Calculated properties

Calculations on La5Ga2 (110) [Ibam, orthorhombic] (thickness t = 14.0 Å) with HSE12s yield a near-Fermi-level density of states (DOS, window half-width ≈ 0.2 eV) of 0.951 states/eV per atom.
Calculations on Sc2Si3 [Fdd2, orthorhombic] with DFT (LDA) yield a near-Fermi-level density of states (DOS, window half-width ≈ 0.2 eV) of 0.382 states/eV per atom.